Calculated properties

Calculations on a Cl atom (in Cl3Hf; bonded to Hf; accepting an H bond from N; one of 2 alike) of the adsorbed product of the step N-H* + HfCl4 → N-HfCl3* + HCl on β-Si3N4(10-10) slab terminated by 4.5 NH2 and 4.5 NH per square nanometer of surface (areal coverage of 0.76 per square nanometer) with r2SCAN ΔSCF on r2SCAN+rVV10 geometries (remark: its lab check passed, but had no case like this; the product may have lower forms) yield a binding energy Eb of the chlorine 2p3/2 level with respect to the vacuum level of the surface without adsorbates (calibrated to one measured line) of 203.00 eV.

Calculations on a Cl atom (bonded to Zr; accepting an H bond from O; one of 4 alike) of intact adsorbed ZrCl4 on low-cristobalite SiO2 (101) facet terminated by single silanols at 4.9/nm² (areal coverage of 0.61 per square nanometer) with HSE06 ΔSCF on r2SCAN+rVV10 geometries (remark: its lab check passed, but had no case like this) yield a binding energy Eb of the chlorine 2p3/2 level with respect to the vacuum level of the surface without adsorbates (calibrated to one measured line) of 204.06 eV.

With r2SCAN ΔSCF on r2SCAN+rVV10 geometries, we obtain for a Cl atom (bonded to Si, and to Ru of the surface) of intact adsorbed Si(nPr)Cl3 on Ru(0001)-p(2×2)-O (θ = 1/4, hcp sites) (areal coverage of 0.99 per square nanometer) (remark: its lab check passed, but had no case like this; at best metastable, as a reacted form is lower) a Cl 2p3/2 core-electron binding energy (CEBE) from EF on a scale anchored to one measured line of 200.01 eV.

Calculations on a Cl atom (bonded to 2 Ru and Al of the surface; one of 3 alike) of reacted GeCl4 (split into ClGe (on Ru) and 3 × Cl (on Al and Ru)) on bare (110) face of RuAl (areal coverage of 1.00 per square nanometer) with r2SCAN ΔSCF on r2SCAN+rVV10 geometries (remark: its lab check passed, but had no case like this; other products may be lower) yield a Cl 2p3/2 core-electron binding energy (CEBE) from EF on a scale anchored to one measured line of 198.90 eV.